Task: estimate the DFT-r2SCAN result for the 119Sn Mössbauer parameters of La₂PdAg₃Sn₄ in #115.
Answer: average isomer shift relative to CaSnO₃ or SnO₂ 1.92 mm/s